Relaxed structures from a DFT study of RuCp2 adsorbed on bare diamond(100), with symmetric dimers (2×1)

They can include metastable forms and reference structures, such as a clean host or a free molecule. Learned potentials proposed many of the starting structures, and made any amorphous part.

A slab (C138H26Ru), relaxed in r2SCAN+rVV10 with the first 64 atoms held:
165
Lattice="10.0616 0 0 0 10.0616 0 0 0 28" pbc="T T F"
H 0.001 0.067 5
H 2.516 0.067 5
H 5.032 0.066 5
H 7.547 0.067 5
H 0.001 2.549 5.038
H 2.516 2.549 5.038
H 5.032 2.549 5.038
H 7.547 2.549 5.038
H 0 5.096 5.001
H 2.516 5.096 5.001
H 5.031 5.096 5.001
H 7.546 5.096 5.001
H 0 7.579 5.038
H 2.516 7.579 5.038
H 5.031 7.579 5.038
H 7.546 7.579 5.038
C 0.001 0.481 6.013
C 2.516 0.481 6.013
C 5.032 0.481 6.013
C 7.547 0.481 6.013
C 0.001 2.103 6.038
C 2.516 2.103 6.038
C 5.032 2.103 6.038
C 7.547 2.103 6.038
C 0.001 5.511 6.014
C 2.516 5.511 6.014
C 5.031 5.511 6.014
C 7.547 5.511 6.014
C 0 7.133 6.038
C 2.516 7.133 6.038
C 5.031 7.133 6.038
C 7.547 7.133 6.038
C 1.258 0.115 6.818
C 3.774 0.115 6.818
C 6.289 0.115 6.818
C 8.805 0.115 6.818
C 1.258 5.146 6.818
C 3.774 5.146 6.818
C 6.289 5.146 6.818
C 8.804 5.146 6.818
C 1.258 2.451 6.853
C 3.774 2.451 6.853
C 6.289 2.451 6.853
C 8.805 2.451 6.853
C 1.258 7.481 6.852
C 3.774 7.481 6.853
C 6.289 7.481 6.853
C 8.804 7.481 6.853
C 1.258 3.819 7.641
C 3.774 3.819 7.641
C 6.289 3.819 7.641
C 8.804 3.819 7.641
C 1.258 8.85 7.641
C 3.774 8.85 7.641
C 6.289 8.85 7.641
C 8.804 8.85 7.641
C 1.258 1.255 7.83
C 3.774 1.255 7.829
C 6.289 1.255 7.83
C 8.805 1.255 7.829
C 1.258 6.286 7.829
C 3.774 6.286 7.83
C 6.289 6.286 7.83
C 8.804 6.286 7.83
C 2.519 3.819 8.563
C 5.027 3.817 8.576
C 7.551 3.818 8.575
C 10.059 3.819 8.563
C 2.519 8.851 8.559
C 5.032 8.852 8.566
C 7.546 8.852 8.565
C 10.059 8.851 8.559
C 2.519 1.258 8.677
C 5.028 1.261 8.69
C 7.551 1.26 8.689
C 10.059 1.258 8.678
C 2.519 6.29 8.675
C 5.032 6.287 8.682
C 7.546 6.287 8.682
C 10.059 6.29 8.675
C 0.005 2.562 9.439
C 2.513 2.562 9.439
C 2.517 7.595 9.433
C 5.032 7.595 9.438
C 7.546 7.595 9.438
C 10.061 7.595 9.433
C 5.018 2.562 9.466
C 7.559 2.562 9.464
C 2.519 0.007 9.584
C 5.03 0.015 9.604
C 7.547 0.015 9.602
C 10.059 0.007 9.585
C 2.518 5.05 9.585
C 5.03 5.043 9.604
C 7.548 5.043 9.603
C 10.06 5.049 9.585
C 1.262 2.564 10.267
C 3.735 2.564 10.32
C 6.29 2.565 10.291
C 8.84 2.565 10.316
C 1.258 7.597 10.266
C 3.774 7.597 10.271
C 6.289 7.597 10.274
C 8.804 7.597 10.271
C 1.259 0.012 10.501
C 3.769 0.013 10.541
C 6.289 0.015 10.546
C 8.807 0.01 10.54
C 1.259 5.046 10.501
C 3.769 5.044 10.541
C 6.289 5.042 10.546
C 8.807 5.047 10.54
C 1.262 1.38 11.235
C 6.289 1.378 11.337
C 1.262 3.708 11.26
C 1.258 6.403 11.315
C 3.772 6.407 11.324
C 6.289 6.406 11.329
C 8.805 6.408 11.323
C 1.258 8.744 11.34
C 3.772 8.739 11.349
C 8.805 8.738 11.348
C 3.74 1.368 11.352
C 8.833 1.362 11.35
C 3.74 3.716 11.377
C 6.289 3.707 11.361
C 8.833 3.723 11.375
C 6.289 8.74 11.354
C 5.017 1.848 12.017
C 7.561 1.847 12.018
C 5.017 3.225 12.032
C 7.561 3.226 12.033
C 0.003 6.879 12.002
C 2.513 6.879 12.001
C 5.029 6.879 12.009
C 7.548 6.879 12.009
C 0.003 8.256 12.018
C 2.513 8.255 12.016
C 5.03 8.255 12.025
C 7.548 8.255 12.025
C 0.059 1.739 12.086
C 2.453 1.724 12.12
C 0.059 3.334 12.104
C 2.453 3.349 12.138
C 2.066 1.38 13.584
C 0.536 1.724 13.573
C 0.536 3.317 13.59
C 2.066 3.66 13.608
H 2.29 0.36 13.9
H 2.29 4.673 13.945
H 9.983 1.193 14.321
H 9.984 3.831 14.35
C 2.582 2.51 14.492
H 3.652 2.508 14.697
Ru 1.073 2.491 15.917
H 0.054 0.33 17.51
C 0.421 1.343 17.59
C 9.678 2.514 17.625
H 8.603 2.557 17.56
C 0.512 3.623 17.622
H 0.224 4.663 17.576
C 1.815 1.713 17.705
C 1.871 3.143 17.731
H 2.648 1.031 17.777
H 2.755 3.755 17.824

A slab (C138H26Ru), relaxed in r2SCAN+rVV10 with the first 64 atoms held:
165
Lattice="10.0616 0 0 0 10.0616 0 0 0 28" pbc="T T F"
H 0.001 0.067 5
H 2.516 0.067 5
H 5.032 0.066 5
H 7.547 0.067 5
H 0.001 2.549 5.038
H 2.516 2.549 5.038
H 5.032 2.549 5.038
H 7.547 2.549 5.038
H 0 5.096 5.001
H 2.516 5.096 5.001
H 5.031 5.096 5.001
H 7.546 5.096 5.001
H 0 7.579 5.038
H 2.516 7.579 5.038
H 5.031 7.579 5.038
H 7.546 7.579 5.038
C 0.001 0.481 6.013
C 2.516 0.481 6.013
C 5.032 0.481 6.013
C 7.547 0.481 6.013
C 0.001 2.103 6.038
C 2.516 2.103 6.038
C 5.032 2.103 6.038
C 7.547 2.103 6.038
C 0.001 5.511 6.014
C 2.516 5.511 6.014
C 5.031 5.511 6.014
C 7.547 5.511 6.014
C 0 7.133 6.038
C 2.516 7.133 6.038
C 5.031 7.133 6.038
C 7.547 7.133 6.038
C 1.258 0.115 6.818
C 3.774 0.115 6.818
C 6.289 0.115 6.818
C 8.805 0.115 6.818
C 1.258 5.146 6.818
C 3.774 5.146 6.818
C 6.289 5.146 6.818
C 8.804 5.146 6.818
C 1.258 2.451 6.853
C 3.774 2.451 6.853
C 6.289 2.451 6.853
C 8.805 2.451 6.853
C 1.258 7.481 6.852
C 3.774 7.481 6.853
C 6.289 7.481 6.853
C 8.804 7.481 6.853
C 1.258 3.819 7.641
C 3.774 3.819 7.641
C 6.289 3.819 7.641
C 8.804 3.819 7.641
C 1.258 8.85 7.641
C 3.774 8.85 7.641
C 6.289 8.85 7.641
C 8.804 8.85 7.641
C 1.258 1.255 7.83
C 3.774 1.255 7.829
C 6.289 1.255 7.83
C 8.805 1.255 7.829
C 1.258 6.286 7.829
C 3.774 6.286 7.83
C 6.289 6.286 7.83
C 8.804 6.286 7.83
C 2.516 3.82 8.563
C 5.034 3.819 8.569
C 7.547 3.819 8.562
C 10.059 3.819 8.569
C 5.036 8.849 8.57
C 10.058 8.849 8.57
C 2.516 8.852 8.561
C 7.547 8.85 8.563
C 2.516 1.258 8.679
C 5.033 1.259 8.683
C 7.547 1.259 8.677
C 10.06 1.259 8.683
C 2.516 6.287 8.678
C 5.035 6.29 8.685
C 7.547 6.289 8.679
C 10.059 6.29 8.684
C 2.516 2.564 9.436
C 5.041 2.563 9.45
C 7.547 2.563 9.437
C 10.052 2.563 9.45
C 2.516 7.595 9.43
C 7.547 7.594 9.439
C 5.045 7.594 9.454
C 10.049 7.593 9.453
C 2.516 0.015 9.596
C 5.033 0.013 9.595
C 7.547 0.014 9.589
C 10.06 0.013 9.595
C 2.516 5.043 9.597
C 5.034 5.045 9.596
C 7.547 5.044 9.59
C 10.06 5.045 9.596
C 1.257 2.566 10.274
C 3.775 2.566 10.274
C 6.313 2.565 10.294
C 8.78 2.565 10.294
C 1.26 7.597 10.267
C 3.772 7.597 10.267
C 6.325 7.596 10.305
C 8.769 7.596 10.305
C 1.258 0.014 10.537
C 3.774 0.014 10.537
C 6.291 0.016 10.527
C 8.803 0.016 10.527
C 1.258 5.044 10.537
C 3.774 5.044 10.537
C 6.292 5.043 10.528
C 8.802 5.043 10.528
C 1.256 1.377 11.325
C 3.776 1.377 11.325
C 6.306 1.378 11.313
C 8.788 1.378 11.313
C 1.256 3.708 11.35
C 3.776 3.708 11.35
C 6.306 3.707 11.339
C 8.788 3.707 11.339
C 1.258 6.407 11.316
C 3.774 6.408 11.316
C 6.311 6.406 11.324
C 8.783 6.406 11.323
C 1.258 8.74 11.341
C 3.774 8.74 11.341
C 6.31 8.744 11.346
C 8.784 8.744 11.346
C 2.516 1.849 12.009
C 5.042 1.847 11.996
C 10.051 1.847 11.996
C 2.516 3.224 12.024
C 5.042 3.226 12.012
C 10.051 3.226 12.012
C 2.516 6.88 12.005
C 5.037 6.882 11.981
C 10.057 6.882 11.98
C 2.516 8.256 12.02
C 5.036 8.255 11.996
C 10.057 8.255 11.996
C 7.547 1.738 12.133
C 7.547 3.333 12.151
C 7.547 6.732 12.182
C 7.547 8.41 12.196
H 7.547 1.309 13.131
H 7.547 3.74 13.158
C 7.547 6.105 13.584
C 7.547 9.023 13.603
H 5.36 5.946 14.112
H 9.735 5.945 14.111
H 5.359 9.179 14.131
H 9.735 9.182 14.13
C 6.391 5.862 14.418
C 8.704 5.862 14.417
C 6.391 9.258 14.439
C 8.703 9.259 14.438
Ru 7.548 7.556 15.069
C 6.836 5.543 15.738
C 8.26 5.543 15.737
C 6.835 9.562 15.762
C 8.259 9.563 15.761
H 6.195 5.311 16.574
H 8.901 5.311 16.573
H 6.195 9.785 16.6
H 8.9 9.787 16.599

A slab (C138H26Ru), relaxed in r2SCAN+rVV10 with the first 64 atoms held:
165
Lattice="10.0616 0 0 0 10.0616 0 0 0 28" pbc="T T F"
H 0.001 0.067 5
H 2.516 0.067 5
H 5.032 0.066 5
H 7.547 0.067 5
H 0.001 2.549 5.038
H 2.516 2.549 5.038
H 5.032 2.549 5.038
H 7.547 2.549 5.038
H 0 5.096 5.001
H 2.516 5.096 5.001
H 5.031 5.096 5.001
H 7.546 5.096 5.001
H 0 7.579 5.038
H 2.516 7.579 5.038
H 5.031 7.579 5.038
H 7.546 7.579 5.038
C 0.001 0.481 6.013
C 2.516 0.481 6.013
C 5.032 0.481 6.013
C 7.547 0.481 6.013
C 0.001 2.103 6.038
C 2.516 2.103 6.038
C 5.032 2.103 6.038
C 7.547 2.103 6.038
C 0.001 5.511 6.014
C 2.516 5.511 6.014
C 5.031 5.511 6.014
C 7.547 5.511 6.014
C 0 7.133 6.038
C 2.516 7.133 6.038
C 5.031 7.133 6.038
C 7.547 7.133 6.038
C 1.258 0.115 6.818
C 3.774 0.115 6.818
C 6.289 0.115 6.818
C 8.805 0.115 6.818
C 1.258 5.146 6.818
C 3.774 5.146 6.818
C 6.289 5.146 6.818
C 8.804 5.146 6.818
C 1.258 2.451 6.853
C 3.774 2.451 6.853
C 6.289 2.451 6.853
C 8.805 2.451 6.853
C 1.258 7.481 6.852
C 3.774 7.481 6.853
C 6.289 7.481 6.853
C 8.804 7.481 6.853
C 1.258 3.819 7.641
C 3.774 3.819 7.641
C 6.289 3.819 7.641
C 8.804 3.819 7.641
C 1.258 8.85 7.641
C 3.774 8.85 7.641
C 6.289 8.85 7.641
C 8.804 8.85 7.641
C 1.258 1.255 7.83
C 3.774 1.255 7.829
C 6.289 1.255 7.83
C 8.805 1.255 7.829
C 1.258 6.286 7.829
C 3.774 6.286 7.83
C 6.289 6.286 7.83
C 8.804 6.286 7.83
C 0 3.814 8.574
C 2.517 3.819 8.567
C 5.031 3.818 8.581
C 7.546 3.819 8.567
C 0 8.85 8.557
C 2.517 8.852 8.558
C 5.031 8.853 8.558
C 7.546 8.852 8.558
C 0.001 1.259 8.682
C 2.517 1.261 8.679
C 5.031 1.267 8.691
C 7.546 1.261 8.679
C 0 6.285 8.679
C 2.517 6.287 8.68
C 5.031 6.285 8.684
C 7.546 6.287 8.681
C 2.513 2.567 9.444
C 7.549 2.566 9.444
C 0.001 7.593 9.43
C 2.516 7.596 9.432
C 5.031 7.596 9.432
C 7.546 7.597 9.432
C 0 2.557 9.46
C 5.031 2.573 9.479
C 0 0.007 9.579
C 2.516 0.011 9.584
C 5.031 0.013 9.586
C 7.547 0.011 9.584
C 0 5.039 9.599
C 2.515 5.042 9.602
C 5.031 5.04 9.612
C 7.547 5.042 9.602
C 1.273 2.557 10.298
C 3.743 2.572 10.314
C 6.32 2.572 10.314
C 8.79 2.557 10.298
C 1.256 7.6 10.264
C 3.776 7.603 10.266
C 6.287 7.603 10.266
C 8.806 7.6 10.264
C 1.254 0.011 10.513
C 3.775 0.016 10.518
C 6.287 0.016 10.518
C 8.809 0.011 10.513
C 1.258 5.033 10.539
C 8.805 5.033 10.539
C 3.768 5.042 10.555
C 6.295 5.042 10.555
C 1.256 1.363 11.292
C 3.759 1.372 11.301
C 6.303 1.372 11.301
C 8.807 1.363 11.292
C 1.257 3.678 11.34
C 8.806 3.678 11.34
C 1.256 6.41 11.317
C 3.775 6.415 11.324
C 6.288 6.415 11.324
C 8.807 6.41 11.317
C 1.255 8.746 11.331
C 8.807 8.746 11.332
C 3.774 8.75 11.337
C 6.288 8.75 11.337
C 3.748 3.705 11.395
C 6.314 3.705 11.395
C 0.001 1.781 12.024
C 5.031 1.83 11.988
C 5.031 3.212 12.032
C 0.001 6.888 12.001
C 2.515 6.904 11.979
C 5.031 6.891 12.009
C 7.547 6.904 11.98
C 0.001 8.266 12.013
C 2.514 8.277 12.012
C 5.031 8.269 12.014
C 7.549 8.277 12.012
C 2.506 1.681 12.107
C 7.557 1.681 12.107
C 0 3.217 12.068
C 2.469 3.291 12.221
C 7.593 3.291 12.221
H 2.518 1.169 13.063
H 7.544 1.169 13.063
H 2.072 5.949 13.631
H 7.989 5.949 13.631
C 2.203 3.704 13.654
C 7.859 3.704 13.654
C 1.95 5.019 14.163
C 8.112 5.019 14.163
Ru 0 3.973 14.531
H 1.954 1.731 14.709
H 8.108 1.731 14.709
C 1.928 2.807 14.733
C 8.134 2.807 14.733
C 1.64 4.939 15.549
C 8.422 4.939 15.549
C 1.613 3.558 15.902
C 8.448 3.558 15.902
H 1.467 5.779 16.204
H 8.595 5.779 16.204
H 1.41 3.145 16.878
H 8.652 3.145 16.878

A slab (C138H26Ru), relaxed in r2SCAN+rVV10 with the first 64 atoms held:
165
Lattice="10.0616 0 0 0 10.0616 0 0 0 28" pbc="T T F"
H 0.001 0.067 5
H 2.516 0.067 5
H 5.032 0.066 5
H 7.547 0.067 5
H 0.001 2.549 5.038
H 2.516 2.549 5.038
H 5.032 2.549 5.038
H 7.547 2.549 5.038
H 0 5.096 5.001
H 2.516 5.096 5.001
H 5.031 5.096 5.001
H 7.546 5.096 5.001
H 0 7.579 5.038
H 2.516 7.579 5.038
H 5.031 7.579 5.038
H 7.546 7.579 5.038
C 0.001 0.481 6.013
C 2.516 0.481 6.013
C 5.032 0.481 6.013
C 7.547 0.481 6.013
C 0.001 2.103 6.038
C 2.516 2.103 6.038
C 5.032 2.103 6.038
C 7.547 2.103 6.038
C 0.001 5.511 6.014
C 2.516 5.511 6.014
C 5.031 5.511 6.014
C 7.547 5.511 6.014
C 0 7.133 6.038
C 2.516 7.133 6.038
C 5.031 7.133 6.038
C 7.547 7.133 6.038
C 1.258 0.115 6.818
C 3.774 0.115 6.818
C 6.289 0.115 6.818
C 8.805 0.115 6.818
C 1.258 5.146 6.818
C 3.774 5.146 6.818
C 6.289 5.146 6.818
C 8.804 5.146 6.818
C 1.258 2.451 6.853
C 3.774 2.451 6.853
C 6.289 2.451 6.853
C 8.805 2.451 6.853
C 1.258 7.481 6.852
C 3.774 7.481 6.853
C 6.289 7.481 6.853
C 8.804 7.481 6.853
C 1.258 3.819 7.641
C 3.774 3.819 7.641
C 6.289 3.819 7.641
C 8.804 3.819 7.641
C 1.258 8.85 7.641
C 3.774 8.85 7.641
C 6.289 8.85 7.641
C 8.804 8.85 7.641
C 1.258 1.255 7.83
C 3.774 1.255 7.829
C 6.289 1.255 7.83
C 8.805 1.255 7.829
C 1.258 6.286 7.829
C 3.774 6.286 7.83
C 6.289 6.286 7.83
C 8.804 6.286 7.83
C 0.003 3.822 8.561
C 2.517 3.822 8.566
C 5.035 3.82 8.574
C 7.543 3.821 8.56
C 0.006 8.848 8.557
C 2.51 8.847 8.576
C 5.033 8.846 8.571
C 7.543 8.848 8.555
C 0.003 1.262 8.672
C 2.517 1.256 8.679
C 5.034 1.258 8.684
C 7.543 1.261 8.669
C 0.003 6.289 8.682
C 2.51 6.292 8.694
C 5.037 6.289 8.695
C 7.543 6.288 8.681
C -0.001 2.573 9.434
C 2.521 2.565 9.434
C 7.546 2.569 9.429
C 7.549 7.594 9.439
C 10.057 7.594 9.442
C 5.043 2.565 9.453
C 2.497 7.592 9.473
C 5.042 7.593 9.468
C 0.009 0.01 9.562
C 2.515 0.008 9.596
C 5.028 0.004 9.588
C 7.542 0.01 9.558
C 0 5.04 9.596
C 2.513 5.048 9.613
C 5.036 5.043 9.616
C 7.544 5.039 9.596
C 1.263 2.567 10.263
C 3.778 2.562 10.276
C 6.316 2.563 10.297
C 8.789 2.574 10.266
C 1.208 7.599 10.335
C 3.769 7.595 10.294
C 6.327 7.595 10.321
C 8.803 7.594 10.265
C 8.811 0.01 10.448
C 1.256 0.013 10.526
C 3.772 0.007 10.535
C 6.285 0.004 10.506
C 8.8 5.045 10.52
C 1.247 5.046 10.556
C 3.774 5.043 10.558
C 6.301 5.038 10.561
C 8.811 1.363 11.208
C 8.799 6.434 11.248
C 8.802 8.756 11.246
C 6.301 1.345 11.274
C 1.26 1.368 11.297
C 3.778 1.365 11.318
C 3.769 6.412 11.347
C 1.257 3.7 11.35
C 3.779 3.696 11.362
C 6.311 3.688 11.393
C 8.791 3.695 11.364
C 1.21 6.412 11.379
C 6.322 6.408 11.357
C 3.769 8.743 11.357
C 1.211 8.769 11.387
C 6.318 8.764 11.375
C 10.055 1.818 11.949
C 7.575 1.653 12.001
C 2.514 1.834 12.001
C 5.047 1.817 11.995
C 2.515 3.21 12.026
C 5.041 3.198 12.029
C 10.057 3.205 12.005
C 2.494 6.89 12.03
C 5.043 6.888 12.021
C 2.494 8.27 12.032
C 5.042 8.268 12.029
C 7.602 6.786 12.126
C 7.618 8.403 12.114
C 7.558 3.223 12.193
C 9.977 6.796 12.159
C 9.971 8.437 12.15
C 7.795 1.331 13.443
H 8.909 0.962 13.497
C 7.957 6.329 13.538
C 9.544 6.372 13.575
C 7.772 2.852 13.804
H 7.555 5.338 13.766
Ru 8.601 9.13 13.844
H 9.972 5.413 13.896
H 6.084 10.047 13.862
H 8.743 3.281 14.08
C 6.888 0.574 14.31
C 7.542 7.351 14.579
C 9.794 7.49 14.566
C 6.804 2.85 14.945
H 6.507 7.469 14.873
H 0.74 7.733 14.884
C 6.431 1.589 15.275
C 8.638 7.727 15.384
H 6.537 3.736 15.507
H 5.77 1.363 16.104
H 8.598 8.175 16.371
